Computed values

InZr2 in #63 / r²SCAN / density of states within about 0.4 eV of the Fermi energy 0.949 states/eV per atom / G_VRH 51.51 GPa / VRH Young's modulus 132.7 GPa / Poisson's ratio (Voigt–Reuss–Hill average) 0.288 / longitudinal wave velocity of the polycrystalline aggregate 4.847 km s⁻¹ / transverse sound velocity v_t of the polycrystalline aggregate 2.647 km s⁻¹
Heusler Co2MnSi, gold-on-cobalt substitution, 1/16 substitution / r²SCAN / lattice parameter a 5.645 Å / average nearest-neighbor distance at the 8-coordinate dopant site 2.561 Å / relative change in mean atomic volume 3.341 %
Al3ZnBa in #119 / r²SCAN / enthalpy of formation -0.3 eV atom⁻¹
MnMgP in #129, silver-on-magnesium substitution, 1/8 substitution / r²SCAN / density of states within about 0.4 eV of the Fermi energy 0.378 states/eV per atom / DOS spin polarization near E_F 22.86 % / net spin magnetic moment per cell 18.35 μ_B / maximum site-projected spin moment 2.541 μ_B
Ga6Ti in #194 / r²SCAN / lattice parameter a 5.541 Å / c-axis lattice parameter 8.921 Å
Pt3Sc2Mg2 in #166 / SevenNet-0 (machine-learned potential) / average volume per atom 19 A^3/atom
ZnNaKO2 in #15 / GGA-PBEsol / enthalpy of formation -1.4 eV atom⁻¹
InCu2Pt3(010) surface in #65, film 18.1 angstroms in thickness / GGA-PBEsol / density of states within about 0.2 eV of the Fermi energy 0.387 states/eV per atom
Al6RuSi2(10-10) surface in #189, film 5.8 angstroms in thickness / HSE / density of states within about 0.2 eV of the Fermi energy 0.249 states/eV per atom
RuVNb4(101) surface in #123, film 9.0 angstroms in thickness / BEEF-vdW (remark: doubtful: it includes the strain energy of another functional's geometry) / surface energy γ 2.7 J/m^2
YAgS2 in P2/m / HSE / computed largest energy gap near the Fermi level 2.807 eV / computed gap between the highest occupied and lowest unoccupied levels 2.807 eV
Rb2LiCrI6, (10-10) film, about 14 Å thick (on the ordered crystal's own axes), with Br for the outermost I / GGA-PBEsol / total magnetic moment per atom 0.3 μB/atom
Zn3Cd5Se8 in #8, neutral cadmium-on-zinc antisite (site 1 of 3), supercell size: 32 atoms, reference: pure elements / LDA (remark: doubtful: it includes the strain energy of another functional's geometry) / defect formation enthalpy ΔH_f 0.0 eV
BiAgBaS3(010) surface in #11, film 8.2 angstroms in thickness / r²SCAN / E_vac − E_CBM 3.1 eV
Cd2PbSe3 in #15, neutral selenium monovacancy (site 2 of 2), supercell size: 36 atoms / HSE / computed largest energy gap near the Fermi level 0.564 eV / computed gap between the highest occupied and lowest unoccupied levels 0.000 eV
Rh3Ni in I4/mmm, neutral Ni vacancy, 32-atom cell / HSE / density of states within about 0.4 eV of the Fermi energy 0.639 states/eV per atom / DOS spin polarization near E_F -13.10 % / net spin magnetic moment per cell 15.3 μ_B / maximum site-projected spin moment 1.423 μ_B